First-principles data

[transition-state theory on optB88-vdW//r²SCAN+rVV10] clean Cu(111) surface, HfCl4 adsorbed on a full inhibitor layer of diethyl disulfide (bound by Et2S2 → 2 C2H5S*; 2.7 per nm²), 1.48 nm² surface unit cell, gas-phase pressure of 10 Pa (remark: not checked against measurements; with estimated vibrations): log10 θeq of the intact molecule at 250 °C, neglecting reactions = -7.6